First-principles data

La$_{4}$Co$_{2}$Pd [I$\bar{4}$2d, No. 122]
functional: r2SCAN
permittivity at 633 nm (ε1): -4.0
permittivity at 633 nm (ε2): 28

PdCuAg [C2/m]
functional: r2SCAN
permittivity at 633 nm (ε1): -8.8
permittivity at 633 nm (ε2): 14

La4RhIn3 [P4/mmm]
functional: r2SCAN
permittivity at 633 nm (ε1): -2.3
permittivity at 633 nm (ε2): 22

HfPdAu [P4/nmm, No. 129]
functional: r2SCAN
permittivity at 633 nm (ε1): 12
permittivity at 633 nm (ε2): 11

Nb$_{2}$Cr$_{3}$B$_{4}$ [P2$_{1}$/c, No. 14]
functional: r2SCAN
permittivity at 633 nm (ε1): 1.9
permittivity at 633 nm (ε2): 20

W$_{3}$Ir$_{5}$ [Cmmm, No. 65]
functional: r2SCAN
permittivity at 633 nm (ε1): -2.0
permittivity at 633 nm (ε2): 36

Cu$_{3}$Pd$_{3}$Se$_{8}$ [R$\bar{3}$m, No. 166]
functional: r2SCAN
permittivity at 633 nm (ε1): -1.7
permittivity at 633 nm (ε2): 20

MoNiB$_{2}$ [P2$_{1}$/m, No. 11]
functional: r2SCAN
permittivity at 633 nm (ε1): 4.8
permittivity at 633 nm (ε2): 25